Simulation summary

LiAsTeO$_{6}$ [#146]
functional: r2SCAN+rVV10
E$_{f}$: -1.34 eV atom⁻¹

bismuth scandate [#62]
functional: DFT-r2SCAN
E$_{f}$: -2.49 eV atom⁻¹

KSc$_{3}$Zr$_{2}$S$_{6}$ [#164]
functional: DFT-r2SCAN
E$_{f}$: -1.91 eV atom⁻¹

BaSn$_{3}$O$_{4}$ [#190]
functional: r2SCANh
E$_{f}$: -1.77 eV atom⁻¹